Compound & Symmetry & System & Method & Remark & Result \\
\hline
one Cu atom adsorbed on (2×1)-O/W(110) with 1/2 ML O at 3-fold hollow sites & - & unreacted on the surface & PBEsol & the same calculation in r2SCAN+rVV10 missed its lab check & energy required to remove the adatom from the surface to vacuum as a free atom 3.18 eV \\
wurtzite aluminium nitride & - & Ni interstitial migration, path: the lowest for long-range travel within one plane, charge 0 & PBEsol & not checked against measurements & ΔP_min, lowest principal value of the transition-state elastic dipole tensor less the orientational average of the ground-state one (P > 0 for expansion) -2.8 eV; intermediate principal value of the saddle-point elastic dipole tensor relative to the orientation-averaged ground state (positive = expansive) 2.9 eV; highest principal value of the activation elastic dipole tensor (saddle point minus orientation-averaged ground state, positive for expansion) 3.8 eV \\
SiO2 on Si(110) & - & O atom (bonded to 2 Si at 1.64 to 1.67 Å with an angle of 120°; 1.5 Å from the defect's centre; 0.2 Å into the Si from the interface) at a Si vacancy (charge -1; spin moment 1 μB; 1.0 Å into the Si from the interface) in a stack & r²SCAN ΔSCF on HSE06 geometries & atoms' shifts narrowly missed their lab check; one small model of the interface; the mean of any spin-split line & O 1s binding energy shift with respect to the same atom without the defect -0.33 eV \\
VSi2 & P6222 & neutral V vacancy, removed V referred to the pure element & PBEsol on rescaled r²SCAN geometries & not checked against measurements & formation enthalpy 3.2 eV \\
a free-standing (112) film of 8 cation layers cut from tetragonal (P42/nmc) Hf0.5Zr0.5O2 & - & indexed on a 3.6 × 3.6 × 5.2 Å cell, Hf and Zr in alternate planes, with 1 × (3 O replaced by 2 N) on each face per 37 Å² cell & one-shot HSE06 on r²SCAN+rVV10 orbitals and geometries & not checked against measurements; it may have no barrier to the lower form; only metastable; the k-mesh can miss a band edge & ionisation potential referenced to the higher of the two faces' vacuum levels 6.06 eV; E_vac − E_VBM at the surface with the lower E_vac 5.98 eV; higher-vacuum-level-side electron affinity 1.41 eV; EEA on the low-vacuum-level side of the slab 1.33 eV; calculated bandgap (counting any surface states) 4.7 eV \\
a polycrystalline θ-CuAl2 interconnect line with a 1 nm nonconducting liner & - & trench twice as deep as wide, 295 K, diffuse walls, grain length three times the conductor's width & LAK + a Boltzmann-Landauer line model & not checked against measurements; some of the line model's inputs missed their lab checks; the grain boundaries' resistance may not be converged & R_line per unit length at trench CD = 12 nm 633 Ω/μm \\
gas-phase SiH3⁺ formation via e⁻ + In(SiH3)3 → In(SiH3)2 + SiH3⁺ + 2e⁻ & - & - & ωB97M-V//ωB97X-D3(BJ) & not checked against measurements & thermochemical threshold at 0 K 10.62 eV \\
the reaction BC* → B* + C* on Al-terminated Al3Ti(110) & - & - & harmonic transition-state theory on RPBE//rev-vdW-DF2 & the saddle has no imaginary mode on a rigid slab; the surface itself rearranges & log₁₀ of the forward rate constant kf (s⁻¹) at 200 °C -9.4; log₁₀ of the forward rate constant kf (s⁻¹) at 300 °C -5.5; log₁₀ of the forward rate constant kf (s⁻¹) at 400 °C -2.7 \\
amorphous oxide with a metal composition of In:Ga:Zn = 1:3:2 & - & In atom (neighbours O at 2.06, 2.12, 2.15 and 2.17 Å; H at 1.82 Å; nearest metal Zn at 2.95 Å; 1.82 Å from the defect) at interstitial H (charge -1; as H on metal; nearest metals In at 1.8 Å, Ga at 2.7 Å, Ga at 2.7 Å, Zn at 2.8 Å and Zn at 2.9 Å) & r²SCAN ΔSCF & not checked against measurements; a learned potential made the glass; usually not the lowest form at this charge; without the cell's charged background, about 0.2 eV higher per unit of positive charge & In 3d binding energy relative to the average for indium in the defect-free film -0.56 eV \\
gaseous Zr(MeCp)2(OMe)⁺ & - & singlet, cation of: methoxobis(methylcyclopentadienyl)zirconium & ωB97X-D3(BJ) & - & shortest center-to-ligand Zr-C distance 2.460 angstrom; longest center-to-ligand Zr–C distance 2.491 angstrom; interatomic distance d(Zr-O) 1.899 angstrom; MeCp-Zr-MeCp angle 134 degrees; MeCp-Zr-O angle 113 degrees \\
an intermediate of the gas-phase ligand exchange Mo(CH2CHCH2)Cp(CO)2 + BH3 → MoHCp(CO)2 + BH2CH2CHCH2 & - & singlet, with both the old and the new bonds & ωB97X-D3(BJ) & - & entropy change from the isolated reactants at 298 K and 1 bar -159.7 J/(mol K); Mo–B bond length (additional bond between the reactants) 2.84 angstrom; Mayer bond order for the additional inter-reactant Mo-B bond 0.21; Hirshfeld charge of the first reactant fragment 0.30 e \\
gas-phase reaction InMe2Cl + HF → InMeFCl + CH4 & - & - & transition-state theory on ωB97M-V//PBE0-D3(BJ) & not checked against measurements; the barrier from the reactants' complex may be much higher & log10 of the pseudo-first-order rate constant in s⁻¹ at 100 Pa of co-reactant and 200 °C 0.1; log10 of the pseudo-first-order rate constant in s⁻¹ at 100 Pa of co-reactant and 300 °C 0.7; log10 of the pseudo-first-order rate constant in s⁻¹ at 100 Pa of co-reactant and 400 °C 1.1 \\